Computed values

Compound & System & Functional & Remark & Elastic constant C11 [GPa] & Elastic constant C12 [GPa] & Elastic constant C13 [GPa] & Elastic constant C33 [GPa] & Elastic constant C44 [GPa] \\
\hline
Mg-doped wurtzite ZnO with Mg on 50% of cation sites, filling adjacent (0001) planes one after another & fully relaxed Zn24Mg24O48 supercell, single-domain & r²SCAN+rVV10 & not checked against measurements & 209 & 120 & 106 & 180 & 46 \\